Simulation summary

When orthorhombic TiGaSi (Cmcm) (+1.6% axial strain in the [010] direction) is calculated with HSE06, the near-Fermi-level density of states (DOS, window half-width ≈ 0.2 eV) is 0.368 states/eV per atom, the E(ε) − E(0) is 2.019 meV/atom and the σ (uniaxial, tension positive) is 2.561 GPa.
We ran PBEsol on rhombohedral HgInAsSe (R3m) and found that its cell volume per atom is 29 Å3/atom.
When cubic YScZn2 (Fm-3m) is calculated with SCAN, the near-Fermi-level density of states (DOS, window half-width ≈ 0.2 eV) is 0.851 states/eV per atom and the mean Fermi speed is 3.579 10⁵ m/s.
In the lab, SnS2 (P-3m1) shows a band gap of 2.1 eV (n-type). When rhombohedral SnS2 (tin(IV) sulfide) (R-3m) is calculated with r²SCANh, the theoretical electronic band gap is 2.0 eV.
When tetragonal Ti4PdAg3 (P4/mmm) (in the Sc4PdAg3 lattice) is calculated with MS2, the theoretical electronic band gap is 0.0 eV.
When monoclinic Bi3SbTe6 (Cm) is calculated with HSE06+D3(BJ), the theoretical electronic band gap is 0.9 eV.
When orthorhombic ScZr2N2 (Immm) is calculated with PBEsol, the bulk elastic modulus is 169 GPa.
In experiments on unstrained CaMoO4 (powellite, I41/a), the refractive index is 1.97 (at 589 nm, anisotropic crystal). When scheelite-type CaMoO4 (I41/a) (+1% biaxial strain in the (110) plane) is calculated with PBEsol, the lowest optical-branch frequency at the BZ center (negative for an imaginary mode) is 102.8 cm^-1, the ⟨ε_∞⟩ is 4.039 and the orientationally averaged refractive index in the long-wavelength limit is 2.010.
When trigonal HgSbAs (P3m1) is calculated with r²SCAN+D4, the near-Fermi-level density of states (DOS, window half-width ≈ 0.2 eV) is 0.274 states/eV per atom and the mean Fermi speed is 8.523 10⁵ m/s.
When orthorhombic VW2MoSi8 (Pmmm) is calculated with PBEsol, the bulk elastic modulus is 217 GPa.
We ran rVV10 on CuSiSO2 (Pmc21) (at 1 GPa) and found that its cell volume per atom is 14 Å3/atom.
When tetragonal Ba2SrLa3Ca6 (I4mm) is calculated with r²SCAN+rVV10+SOC, the cell volume per atom is 45 Å3/atom.